{"compound": "amorphous SiO2 film surface with an areal OH density of 4.1/nm²", "system": "MoF6 adsorbed on a full inhibitor layer of ethanol (bound by EtOH + OH* → C2H5O* + H2O; 3.4 per nm²), less one molecule per cell,, lateral cell area: 1.45 nm²", "method": "transition-state theory on optB88-vdW//r²SCAN+rVV10", "remark": "not checked against measurements; one patch of a glass that a learned potential made; the slab has a lower form; with estimated vibrations", "log10 of the rate constant of molecular desorption in s⁻¹ (250 °C)": 12.5}
{"compound": "clean tungsten (110) surface", "system": "Mo(CO)6 adsorbed on a full inhibitor layer of butyltrihydroxysilane (bound by Si(nBu)(OH)3 → SiC4H11O3* + ½ H2; 5.4 per nm²), lateral cell area: 1.48 nm²", "method": "transition-state theory on r²SCAN+rVV10", "remark": "not checked against measurements; with estimated vibrations", "log10 of the rate constant of molecular desorption in s⁻¹ (150 °C)": 12.8}
{"compound": "clean ruthenium (0001) surface", "system": "(cyclopentadienyl)tris(dimethylamido)hafnium adsorbed on a full inhibitor layer of C6H6 (bound by C6H6 → C6H6*; 2.5 per nm²), lateral cell area: 1.57 nm²", "method": "transition-state theory on rev-vdW-DF2//r²SCAN+rVV10", "remark": "not checked against measurements; with estimated vibrations", "log10 of the rate constant of molecular desorption in s⁻¹ (150 °C)": 12.1}
{"compound": "clean copper (111) surface", "system": "tetrakis(ethylmethylamido)hafnium adsorbed on a full inhibitor layer of butylphosphonic acid (bound by BuPO3H2 → PC4H10O3* + ½ H2; 5.4 per nm²), less one molecule per cell,, lateral cell area: 1.48 nm²", "method": "transition-state theory on optB88-vdW//r²SCAN+rVV10", "remark": "not checked against measurements; the reference layer relaxed to a lower form; with estimated vibrations", "log10 of the rate constant of molecular desorption in s⁻¹ (150 °C)": 11.5}
{"compound": "amorphous HfO2 film surface with an areal OH density of 6.7/nm²", "system": "full inhibitor layer of diethyl sulfide (bound by Et2S → Et2S*), 1.19 nm² surface unit cell, packing density 2.5 molecules/nm²", "method": "transition-state theory on rev-vdW-DF2//r²SCAN+rVV10", "remark": "r2SCAN+rVV10 missed its lab check on layers' densities and losses; one patch of a glass that a learned potential made; this layer may not form", "log10 of the rate constant of molecular desorption in s⁻¹ (150 °C)": 10.2, "log10 of the rate constant of molecular desorption in s⁻¹ (250 °C)": 11.5, "log10 of the rate constant of molecular desorption in s⁻¹ (350 °C)": 12.3, "log10 of the rate constant of molecular desorption in s⁻¹ (450 °C)": 12.9}
{"compound": "amorphous Al2O3 with 7.2 OH per nm²", "system": "tetrakis(dimethylamido)molybdenum adsorbed on a full inhibitor layer of aniline (bound by aniline + OH* → C6H6N* + H2O; 4.5 per nm²), less one molecule per cell,, 1.11 nm² cell", "method": "transition-state theory on HSE06-D3(BJ)//r²SCAN+rVV10", "remark": "not checked against measurements; one patch of a glass that a learned potential made; the slab has a lower form; with estimated vibrations", "log10 of the rate constant of molecular desorption in s⁻¹ (150 °C)": 10.6, "log10 of the rate constant of molecular desorption in s⁻¹ (250 °C)": 12.2}
{"compound": "silicon (100) surface, 2×1 dimer reconstruction, with one hydrogen atom on each dimer atom", "system": "SnCl4 adsorbed, lateral cell area: 1.18 nm²", "method": "transition-state theory on HSE06-D3(BJ)//r²SCAN+rVV10", "remark": "not checked against measurements", "log10 of the rate constant of molecular desorption in s⁻¹ (150 °C)": 10.6, "log10 of the rate constant of molecular desorption in s⁻¹ (250 °C)": 11.6, "log10 of the rate constant of molecular desorption in s⁻¹ (350 °C)": 12.3, "log10 of the rate constant of molecular desorption in s⁻¹ (450 °C)": 12.8}
{"compound": "amorphous Si3N4 with 4.3 NH2 and 4.3 NH per nm²", "system": "tricarbonyl(trimethylenemethane)ruthenium adsorbed on a full inhibitor layer of dichlorodimethylsilane (bound by SiMe2Cl2 + H* → SiC2H6Cl* + HCl; 2.6 per nm²), 1.16 nm² cell", "method": "transition-state theory on HSE06-D3(BJ)//r²SCAN+rVV10", "remark": "not checked against measurements; one patch of a glass that a learned potential made; the slab has a lower form; with estimated vibrations", "log10 of the rate constant of molecular desorption in s⁻¹ (150 °C)": 11.9}